First-principles data

Crystal & Space group & System & Functional & Result \\
\hline
Ru$_{2}$Co$_{2}$CuAl$_{5}$ & #123 & - & DFT (PBEsol) & a 2.956 Å; lattice parameter c 14.21 Å; mass per unit volume 6.933 g cm⁻³; mean nearest-neighbour distance 2.508 Å; minimum nearest-neighbour distance 2.494 Å \\
Ga7N2P2As3 & P1 & - & r2SCAN meta-GGA & a 3.746 Å; length of lattice vector b 6.427 Å; lattice parameter c 11.13 Å \\
La$_{2}$RuFeSi$_{4}$ & #38 & - & DFT (PBEsol) & a 4.078 Å; length of lattice vector b 4.196 Å; lattice parameter c 16.94 Å \\
Ba$_{2}$SrTeO$_{6}$ & #148 & Ag dopant on a Sr site ($\mathrm{Ag_{Sr}}$), 1 in every 4 substituted & r2SCAN meta-GGA & a 6.082 Å; lattice parameter c 14.66 Å; average nearest-neighbor distance at the 6-coordinate dopant site 2.352 Å; relative change in volume per atom -1.589 % \\